formula & symmetry & case & theory & remark & result \\
\hline
oxygen-deficient Al-doped rutile TiO2 (2 Ti-site Al and 1 O vacancy in 16 f.u.) & - & lowest-energy configuration found, (101) film epitaxially strained to IrO2, space group P1, ideal rutile axes, single domain at 0 K and constant strain & DFT-PBEsol & the same calculation in r2SCAN+rVV10 missed its lab check; the rutile cell can't hold a distortion that may lower it; a very soft mode makes the permittivity uncertain normal to the film; functionals give different space groups; for one orientation of the dopants; the cell is polar, so this may be a frozen ferroelectric's response; undoped rutile TiO2 comes out much too soft & smallest principal component of the static permittivity tensor 68.2; intermediate principal value of the static permittivity tensor 136; largest eigenvalue of the static dielectric tensor 560 \\
a parallel bilayer of PtSe2 on SnS2 with its upper layer shifted 5/6 of the cell's long diagonal from AbC CaB stacking & - & sites lettered from the bottom, anions in capitals, strained to a common lattice, AbC AbC is at 1/3 & r²SCAN+rVV10 & not checked against measurements & total energy relative to the AbC AbC-stacked bilayer 50.66 meV per unit cell; d_int (distance between the layers' facing atomic planes) 3.499 angstrom; electrostatic potential step Δφ across the slab (vacuum above minus below) -37.2 mV \\
the aqueous cleavage of the Si-N bond of Si(NH2)2(OH)-NHSiH3 (a cluster model of silicon nitride) by water (helped by H2SO4) & - & 3 further explicit waters, etchant at 1 mol/L, its parts already together, associative path & ωB97M-V/SMD//B3LYP-D4 & this method missed its lab check & electronic energy ΔE of the prereaction complex referenced to the free reactants -92.5 kJ/mol; ΔE‡_el (separated reactants → TS1, Si-O bond formation) -96.1 kJ/mol; electronic energy of formation of the first intermediate (adduct) from the isolated reactants -137.2 kJ/mol; second-step (H transfer) transition-state electronic energy relative to the reactants at infinite separation -136.2 kJ/mol; electronic energy of the addition intermediate Int2 relative to the separated-reactant asymptote -161.7 kJ/mol; electronic energy ΔE of the third TS (transfer of H) measured from the isolated reactants -137.1 kJ/mol \\
a-Si:H with 10 at.% H (H12Si108 model) & - & reaction Si-Si + NH3 → Si-NH2 + H-Si of one molecule with one Si-Si bond, at one 2.45 Å bond picked for a low product, with the attacked Si bonded to 1 H and 3 Si, and the leaving Si to 4 Si at angles of 109°, 119° and 122° to the bond & transition-state theory on r²SCAN+rVV10 & not checked against measurements; a learned potential made the glass; other bonds change too; some cells of the glass have a lower form; may be several orders of magnitude too high; the highest of 2 saddles; the energy may include a settling of the glass; no tunnelling or back reaction & log₁₀ k_eff (effective rate per bond in s⁻¹, equilibrium with 1 bar gas, 25 °C) -17.5 \\
the reaction CCHCH2CHCCHCH2CO* + O* → CCHCH2CHCCCH2CO* + OH* on Ir(111) & - & - & rev-vdW-DF2 & the barrier may be too low, as DFT didn't follow the whole path & length of the breaking C-H bond in the transition state 1.44 angstrom; length of the forming H-O bond in the transition state 1.14 angstrom; absolute value of the transition-state imaginary frequency, frozen slab 870 cm⁻¹; total net Bader charge of the adsorbed species in the TS geometry -1.23 e; change in forward activation energy on including zero-point energy -0.16 eV \\
the reaction CHCCH* → CHC* + CH* on N/Ti-terminated TiN(100) & - & - & rev-vdW-DF2 & not checked against measurements & ΔrE for separately adsorbed species 1.27 eV \\
monoclinic ZrO2 & P21/c & La on Zr's site, charge 0, spin 1/2, about C1 symmetry, nucleus: La with 7 O at 2.25 to 2.44 Å, part of the defect, 2.37 Å from the atom with the most spin & DFT-HSE06 & a lower, rearranged state exists; the isotropic part lacks core polarization & ¹³⁹La A-tensor principal component (smallest in magnitude) 83.6 MHz; intermediate-magnitude principal value of the HFC tensor A(¹³⁹La) 84.2 MHz; ¹³⁹La A-tensor principal component (largest in magnitude) 201 MHz \\
gaseous IrCp(CNMe) & - & name: (cyclopentadienyl)(methyl isocyanide)iridium & ωB97X-D3(BJ) & a ground state's spin is unsure & shortest Ir–C bond length (central atom to ligand) 1.908 angstrom; maximum Ir–C distance (central atom to ligand) 2.273 angstrom; C–Ir–Cp(centroid) angle 142 deg \\
the reaction CH2CHCH* → CHCHCH* + H* on Si-terminated CoSi2(111) & - & - & RPBE//rev-vdW-DF2 & - & forward barrier Ea,fwd, referenced to the adsorbed reactant 0.56 eV \\
hexagonal Ru & P63/mmc & pure shear stress on the (11-22) plane in the [11-2-3] direction & DFT-r2SCAN & - & strain along the plane normal under 19.2% shear 4.3 %; strain along the plane normal under 21% shear 5.2 % \\
initially bare Mo(100), after adsorbing 2.5 S per nm² & - & 0.79 nm² cell & r²SCAN+rVV10 & from a provisional projection; r2SCAN+rVV10's magnetism here may be an artefact & bond-averaged S-Mo ICOHP for added S atoms with Mo coordination number 5 -2.39 eV; average covalent bond order ICOBI between S and Mo for newly added S bonded to 5 Mo 0.36 \\
methylated amorphous SiO2 with 2.8 Si-CH3/nm² and 1.4 OH/nm² (model of SiOCH) & - & reaction O-H* + B2H6 → O-BH2* + BH3* + H2 (with further changes of bonds), 1.45 nm² of surface per supercell & optB88-vdW//r²SCAN+rVV10 & r2SCAN+rVV10 missed its lab check on barriers; one patch of a glass that a learned potential made; other bonds change too; the slab may have a lower form & activation energy Ea referenced to the adsorbed state 1.18 eV; transition-state energy relative to the separated reactants 0.62 eV \\
gaseous GeHI & - & name: iodogermylene & ωB97M-V without VV10//ωB97X-D3(BJ) & - & dipole moment μ 1.71 D \\
monoclinic P21/c HfO2 co-doped with Sc (12.5%) and Ta (12.5%) on the cation sublattice & - & fully relaxed, single Hf24Sc4Ta4O64 SQS & r²SCAN+rVV10 & not checked against measurements & shortest lattice parameter of the pseudocubic cell 5.067 angstrom; intermediate pseudocubic lattice parameter 5.162 angstrom; max(apc, bpc, cpc) 5.238 angstrom \\
the reaction O2* → 2 O* on Rh(211) precovered with 16.9 O per nm² & - & 1.07 nm² cell & r²SCAN+rVV10//rev-vdW-DF2 & the same calculation in rev-vdW-DF2 missed its lab check on clean surfaces' barriers; the surface itself rearranges; the energy of spin polarization is rev-vdW-DF2's; the layer rearranges into a higher form than its reference, and a lower one may exist; the layer has a lower arrangement that the search missed; may include a further rebuilding of the surface; the layer is metastable; the slab's lower magnetic state isn't used & forward barrier Ea,fwd, referenced to the adsorbed reactant 0.63 eV \\
Mo(NH)Br2* → Mo(HBr)NBr* on the Mo/N-terminated β-Mo2N(001) surface & - & - & rev-vdW-DF2 & - & length of the breaking N-H bond in the transition state 3.10 angstrom; length of the forming Br-H bond in the transition state 1.45 angstrom; absolute value of the transition-state imaginary frequency, frozen slab 123 cm⁻¹; total net Bader charge of the adsorbed species in the TS geometry -0.50 e; change in forward activation energy on including zero-point energy -0.14 eV \\
splitting of surface-bound BC into surface-bound B and C atoms on (110)-oriented, Al-terminated Al3Ta & - & - & optB88-vdW//rev-vdW-DF2 & not checked against measurements & ΔrE for separately adsorbed species 1.61 eV \\
4H-SiC & - & interstitial W atom, 4H polytype, charge +3, spin 1/2, about Cs symmetry, nucleus: Si with 3 C at 1.75 to 1.91 Å and 1 W at 2.25 Å, 2.25 Å from the atom with the most spin & DFT-HSE06 & the isotropic part lacks core polarization & ²⁹Si HFC Axx (principal value of smallest magnitude) 6.08 MHz; ²⁹Si principal hyperfine coupling constant (intermediate in magnitude) 6.72 MHz; ²⁹Si principal hyperfine coupling constant of largest magnitude 9.23 MHz \\
amorphous In-Ga-Zn-O (In:Ga:Zn = 4:2:3) & - & O atom (bonded to 2 In and 1 Ga; 2.39 Å from the defect) at interstitial H (charge -1; as H on metal; nearest metals Ga at 1.8 Å, In at 1.8 Å, Zn at 2.5 Å, In at 2.8 Å and Ga at 2.8 Å) & DFT-r2SCAN & not checked against measurements; a learned potential made the glass; usually not the lowest form at this charge; without the cell's charged background, about 0.2 eV higher per unit of positive charge; with the core hole its sign may differ & O 1s binding energy shift in the initial-state approximation, relative to the O mean in the pristine film 0.21 eV; ΔEB(O 1s, initial state) with respect to the same site in the defect-free cell -0.19 eV \\
amorphous HfAl2O5 & - & reaction Al-O + NH3 → Al-NH2 + H-O of one molecule with one Al-O bond, at one 1.85 Å bond picked as typical, with the attacked Al bonded to 5 O, and the leaving O to 3 Al at angles of 100° and 131° to the bond & PBE0-D3(BJ) on r²SCAN+rVV10 geometries & a learned potential made the glass & calculated zone-centre energy gap of the cell prior to the molecule's arrival 6.58 eV; calculated zone-centre energy gap of the cell before the neighbouring molecule reacts 6.62 eV; calculated Γ-point band gap of the cell at the transition state 6.04 eV; calculated cell bandgap at the Γ point after the reaction 6.47 eV \\
Si(100)-p(2×2) (clean, buckled dimers) & - & surface Si atom (bonded to 3 Si, and to Cl of the adsorbate; 0.3 Å below the adsorbate-free surface's top heavy atom) beside the adsorbed product of the step MoO2Cl2 → MoO2Cl* + Cl*, at a coverage of 0.85/nm² & r²SCAN ΔSCF on r²SCAN+rVV10 geometries & its lab check passed, but had no case like this; the product may have lower forms; less sure, as electrons probably drifted into a level that the hole pulls down & EB(Si 2p3/2) (adsorbate-free surface E_vac = 0, calibrated to one experimental line) 105.09 eV; Si 2p3/2 binding energy shift relative to the substrate peak 0.85 eV; relaxation contribution to the Si 2p3/2 chemical shift with respect to the substrate peak 0.20 eV \\
gaseous AsO2Br & - & name: bromodioxoarsenic & binary-encounter-Bethe (BEB) theory on Hartree-Fock orbitals with an ωB97M-V threshold & not checked against measurements & total cross section for ionization by electron impact at 12 eV 0.0204 Å²; total cross section for ionization by electron impact at 15 eV 0.634 Å²; total cross section for ionization by electron impact at 20 eV 2.48 Å²; total cross section for ionization by electron impact at 30 eV 5.30 Å²; total cross section for ionization by electron impact at 50 eV 7.84 Å²; total cross section for ionization by electron impact at 70 eV 8.55 Å² \\
amorphous In-Ga-Zn-O (In:Ga:Zn = 2:1:1) & - & O atom (bonded to 2 In and 1 Ga; to 3 In and 1 Ga without the defect; 3.90 Å from the defect) at interstitial H (charge -1; as H on metal; nearest metals In at 1.7 Å, Zn at 2.3 Å, Ga at 3.0 Å, In at 3.4 Å and In at 3.4 Å) & LAK on r²SCAN geometries & such values missed their lab check; a learned potential made the glass; usually not the lowest form at this charge & ¹⁷O quadrupolar coupling constant C_Q -2.52 MHz \\
bare Cu(111) surface & - & bis(cyclopentadienyl)cobalt adsorbed on a full inhibitor layer of butanethiol (bound by BuSH → C4H9S* + ½ H2; 6.1 per nm²), 1.48 nm² of surface per supercell & r²SCAN+rVV10 & - & closest-contact distance r_min from adsorbate H to inhibitor H 2.23 angstrom; Δz of the precursor's Co from the undisturbed layer's top heavy atom, positive above it 3.9 angstrom; adsorbate net charge from Bader analysis 0.03 e \\
Ge dangling bond back-bonded to three O atoms near the GeO2/Ge(001) interface & - & 3.7 Å into the amorphous GeO2 from interface 2, total charge 0, reaction: Ge• + NH3 → Ge-NH2 + H & RPBE & one path at one site in one model; the bonds that change differ from those named; an end point may not be fully relaxed; the end is hardly a minimum; the products have a lower arrangement; no saddle lies above both ends; not checked against measurements & backward barrier 0.00 eV \\
elementary step N2H4* + * → NH2NH* + H* on Ni(111) & - & - & r²SCAN+rVV10//rev-vdW-DF2 & not checked against measurements & ΔrE for separately adsorbed species -0.64 eV \\
third transition state in the aqueous cleavage of the Si-O bond of SiF2-O in the ring SiF2O(SiH2O)4 (a cluster model of SiO2) by F⁻ & - & 3 further explicit waters, etchant at 1 mol/L, associative path; at this point: 3 H transfers & ωB97M-V/SMD//B3LYP-D4 & - & WBI of the Si–O bond to the leaving group 0.47; IAO charge on the central Si atom 1.92 e; leaving-oxygen IAO charge -0.97 e \\
(-111)-oriented monoclinic HfO2 after surface hydroxylation (2.3 × 10¹⁴ terminal and 2.3 × 10¹⁴ bridging OH groups/cm²) & - & Cl atom (bonded to Mo; one of 2 alike) of intact adsorbed MoOCl4, at a coverage of 0.76/nm² & r²SCAN ΔSCF on r²SCAN+rVV10 geometries & not checked against measurements; partly dissociated, with a bond stretched by over 18%; a bond of the surface opens & Cl 2p3/2 BE shift, initial-state part (reference: Cl bonded to Mo in gas-phase MoOCl4) -1.04 eV \\
monoclinic ZrO2, space group P21/c, doped with lithium (6.25% of cation sites) and containing 4.69% compensating oxygen vacancies & - & fully relaxed, single Zr30Li2O61 SQS & DFT-r2SCAN & not checked against measurements & shortest lattice parameter of the pseudocubic cell 5.163 angstrom; intermediate pseudocubic lattice parameter 5.187 angstrom; max(apc, bpc, cpc) 5.334 angstrom \\
gas-phase dissociative ionization e⁻ + SnF4(NCMe) → SnF4 + MeCN⁺ + 2 e⁻ & - & NCMe: acetonitrile & B2GP-PLYP-D3(BJ)//ωB97X-D3(BJ) & not checked against measurements & thermodynamic threshold (T = 0 K) 12.85 eV \\
pristine surface of amorphous InGaZnO4 & - & Sn atom (bonded to 4 N, and to 2 O of the surface) of intact adsorbed Sn(NMe2)4, at a coverage of 0.86/nm² & PBEsol ΔSCF on r²SCAN+rVV10 geometries & not checked against measurements; one small patch, and a learned potential made the glass & core-level Sn 3d5/2 binding-energy shift (relative to Sn bonded to 4 N in gaseous Sn(NMe2)4) 0.82 eV \\
polar orthorhombic (Pca21) ZrO2 with Al on 6.25% of the cation sites and compensating vacancies on 1.56% of the O sites & - & (001) layer biaxially strained by +1%, one Zr30Al2O63 quasirandom cell, no configurational averaging & DFT (LDA) & not checked against measurements & mean static dielectric constant at fixed strain 30.2; film k value (static, out-of-plane, fixed strain) 39.4; orientationally averaged ε∞ 5.37; long-axis (a) static dielectric constant, strain-clamped 21.7; static relative permittivity εr along the b axis at constant strain 29.5; ε33^S (static, polar axis c) 39.4 \\